crystal, symmetry, theory, result
Cu2MgSnTe4, I-4, DFT-r2SCAN, bulk modulus 47 GPa
monoclinic As4Si2Sr3, "C2/c, No. 15", DFT-HSE06, calculated direct band gap 1.49 eV